Computed values

[GGA-PBE] SnSiSe4 in Cmmm: D_calc = 5.071 g/cm^3, average nearest-neighbour interatomic distance = 2.546 Å, lattice parameter a = 8.826 Å, b lattice parameter = 8.972 Å, lattice parameter c = 3.826 Å, average of the 6 shortest interatomic distances from the Si site = 2.518 Å